Simulation summary

Formula, Symmetry, Method, Result
VMoIrAu, "Pmmm, orthorhombic", PET-OMat-S (machine-learned potential), incompressibility 237 GPa
Sr2Ca, "R-3m, rhombohedral", AM05, volume 49 Å3/atom